Computed values

Task: estimate the r2SCAN result for the (110) face of Cl2IRbSn [P2_1/m] (9.2 Å film).
Answer: electron affinity 2.79 eV

Task: estimate the PBEsol result for the (11-20) surface of CsBiSTe [R3m] (10.9 Å film).
Answer: electron affinity 2.83 eV

Q: What does LDA give for the (010) face of CdS3SeZn3 [Cm] (3.9 Å film)?
A: The electron affinity is 3.60 eV.

Task: estimate the HSE06 result for the (100) surface of MgAg2TiS4 [I-4] (11.3 Å film).
Answer: electron affinity 4.28 eV

Q: What does HSE03 give for the (100) face of Al4GaSb5 [I-4m2] (8.7 Å film)?
A: The electron affinity is 3.96 eV.

Q: What does MS-PBEl give for the (100) surface of CaMgGe [Pnma] (11.1 Å film)?
A: The electron affinity is 1.78 eV.

Q: What does HISS give for the (11-20) surface of NaGaSi [P63/mmc] (4.1 Å film)?
A: The electron affinity is 2.48 eV.

Task: estimate the HISS+SOC result for the (010) face of Bi2Hf2PdRu [I-42d] (9.0 Å film).
Answer: electron affinity 3.78 eV

Q: What does HSE06 give for the (100) face of CuFrO2 [Cmcm] (13.7 Å film)?
A: The electron affinity is 1.98 eV.

Task: estimate the HSE12 result for the (010) surface of CsK2Cl3 [Immm] (9.8 Å film).
Answer: electron affinity 0.84 eV

Q: What does AM05 give for the (11-20) face of CdMgTe5Zn3 [R3m] (6.6 Å film)?
A: The electron affinity is 3.35 eV.

Task: estimate the LDA result for the (010) face of Mg2O3Zn [Ama2] (4.0 Å film).
Answer: electron affinity 3.74 eV

Q: What does LDA give for the (010) face of AgCdInS3 [Cm] (4.1 Å film)?
A: The electron affinity is 4.21 eV.

Q: What does HSE06 give for the (100) surface of LiNbWO6 [P-421m] (4.7 Å film)?
A: The electron affinity is 3.74 eV.

Q: What does r2SCAN+rVV10 give for the (110) face of GeNiZr half-Heusler (8.2 Å film)?
A: The electron affinity is 3.79 eV.

Q: What does PBEsol give for the (100) face of tripotassium vanadate [I-42m] (11.1 Å film)?
A: The electron affinity is 1.41 eV.